| formula | space group | case | functional | remark | result |
|---|---|---|---|---|---|
| EuCuAs | #194 | - | r²SCAN+U | - | Curie–Weiss temperature 16 K |
| AgMnTe2 | P21/m | - | r²SCAN with spin–orbit coupling | - | orbital contribution to the Ag magnetic moment with spins oriented along [1 0 0.71] 0.001 Bohr magnetons; orbital contribution to the Mn magnetic moment with spins oriented along [1 0 0.71] 0.048 Bohr magnetons; orbital contribution to the Ag magnetic moment with spins oriented along [−0.62 0 1] -0.003 Bohr magnetons; orbital contribution to the Mn magnetic moment with spins oriented along [−0.62 0 1] 0.036 Bohr magnetons |
| HfTe₅ | #63 | hole transport | HSE06 with spin–orbit coupling | - | (S²σ/τ)_max at room temperature 10 ×10¹⁰ W/(m K² s) |
| BaTa2V2O11 | R-3m | O vacancy, site 9d at 0.5 0 0.5 | DD-RSH-CAM | further charges may be stable; By its imaginary polar vibration the perfect crystal would distort at 0 K, and these numbers are for the undistorted form | (+/2+) defect level below the bottom of the conduction band 1.70 eV |
| monoclinic HfO₂ | #14 | barium-for-hafnium substitution paired with a carbon-for-oxygen substitution | r2SCAN | Ba_Hf–C_O(-2) is lower with its parts further apart | (4-/2-) defect level above the top of the valence band 3.71 eV |
| Bi₃ScO₆ | #148 | interstitial bismuth, in the growth that favours it most | r²SCAN with HSE06 band edges | further charges may be stable | E_f(q = +2, E_F = E_VBM) -0.03 eV |
| HfSnS₄ | #10 | - | r²SCAN+rVV10 and r²SCAN | - | polaron-renormalized hole effective mass 1.9 mₑ |
| La₂Pd₃AuZn₄ | #115 | 197Au Mössbauer resonance | r2SCAN | - | Au quadrupole splitting 0.75 mm/s; electric field gradient V_zz at Au 7.04 ×10²¹ V/m²; η of the EFG at Au 0.00 |
| Ca₃MgO₄ | #65 | vanadium-for-magnesium substitution | r²SCAN with HSE06 band edges | Its formation energy is below zero at every Fermi level, so either the crystal takes up this defect in bulk, or a competing phase that would limit it isn't listed | (2+/3+) defect level above the top of the valence band 1.43 eV; (2+/3+) defect level below the bottom of the conduction band 4.18 eV; (+/2+) defect level above the top of the valence band 2.28 eV; (+/2+) defect level below the bottom of the conduction band 3.33 eV; (0/+) defect level above the top of the valence band 3.20 eV; (0/+) defect level below the bottom of the conduction band 2.41 eV |
| ordered Ag₂Te₀.₇₅Se₀.₂₅ | #1 | hole transport | r²SCAN with spin–orbit coupling | The undoped crystal's own electrons and holes change the coefficient by 10 μV/K or more up to 10¹⁹ per cm³ at 600 K and up to 10²⁰ at 900 K, and the second set's often at heavier doping and lower temperature too. Those values, of which some even have their sign reversed, hang on the gap, and on giving electrons and holes the same relaxation time. r2SCAN usually makes a gap too narrow. HSE06 gives these bands a gap of 0.56 eV | absolute Seebeck coefficient S(T = 900 K) at doping level N = 1e+19 cm⁻³ -16 μV K⁻¹ |
| NiPd₆Zn | #123 | - | r2SCAN | - | ρ × λ (worst axis) 8.92 ×10⁻¹⁶ Ω m²; degree of spin polarization of the current 35 % |
| ScAuGa₂ | #63 | - | r2SCAN | - | magnitude of the Au quadrupole coupling constant 121 MHz; highest Au NQR frequency 63.7 MHz |
| bismuth selenide (0001)/germanium(111) interface | - | - | r²SCAN+rVV10 | - | work of separation 0.66 J m-2 |
| Ca₂TiSnSi₂O₁₀ | #2 | aluminum-for-titanium substitution, in the growth that favours it most | r²SCAN with HSE06 band edges | - | E_f(q = 0, E_F = E_VBM) 1.37 eV |
| Zr4AuGa | P4/mcc | - | r2SCAN | - | magnitude of the Au quadrupole coupling constant 65.7 MHz; highest Au NQR frequency 32.9 MHz |
| MnCo₅Zn₂ | #139 | - | r²SCAN with spin–orbit coupling | - | Mn orbital magnetic moment (spin quantization axis along c) 0.015 Bohr magnetons; orbital moment per Mn atom (M ∥ a) 0.014 Bohr magnetons |
| Cs₂AgInCl₆ double perovskite | - | on the r2SCAN+rVV10 structure | G0W0@r²SCAN, plus r²SCAN's shift by spin-orbit coupling | - | calculated minimum direct band gap 3.35 eV |
| tetragonal Cu₂S | - | - | HSE06 with spin–orbit coupling | - | intrinsic electrical conductivity divided by the relaxation time at 900 K 0.00027 ×10¹⁸ per Ω m s |
| amorphous Ti0.8La0.2O1.9 on GaN | - | - | r2SCAN | a learned potential made the glass | mass density of the insulator 4.025 g/cm³; electronic contribution to the insulator's dielectric constant 4.558 |
| Li₂TiIr₂ZnGa₂ | #115 | 193Ir Mössbauer resonance | r2SCAN | - | Ir quadrupole splitting 0.50 mm/s; electric field gradient V_zz at Ir 2.83 ×10²¹ V/m²; η of the EFG at Ir 1 |
| Y4N2S3 | Pnnm | Cl on S's site, site 4g at 0.3 0.8 0, in the growth that favours it most | r²SCAN with HSE06 band edges | further charges may be stable | E_f(q = 0, E_F = E_VBM) 0.45 eV |
| Sn(100) on ZrC(110) (rock salt structure) | - | - | r²SCAN+rVV10 | - | work of separation 2.15 J m-2; adhesion energy W_ad (capped at twice the metal's surface energy) 1.19 J m-2; contact angle (CA) 0 ° |
| Sc₂CoSi | #38 | - | r2SCAN | - | spin-wave bandwidth 537 meV; spin-wave velocity along the fastest direction 76 km/s; lowest magnon velocity 29 km/s |
| PuOs₂Si₂ | #139 | - | r2SCAN | - | electric field gradient V_zz at Os 14.6 ×10²¹ V/m²; η of the EFG at Os 0.00; magnitude of the Os quadrupole coupling constant 303 MHz; highest Os NQR frequency 152 MHz |